## α-cristobalite SiO2(101) with 4.9 single silanols per nm², etch step (*O)3Si(CF3) + HF(g) + H2O(g) → (*O)2SiF(CF3) + *OH + H2O(g) (HF breaking the Si-O back bond, with H2O as the proton's relay), 1.63 nm² cell
HSE06-D3(BJ)//r2SCAN+rVV10 with a ωB97M-V cluster correction results
remark: r2SCAN+rVV10 missed its lab check on barriers; a lower path may exist; the product is barely a minimum; the saddle may be that of another motion
energy barrier for the back reaction from the adsorbed product complex: 0.01 eV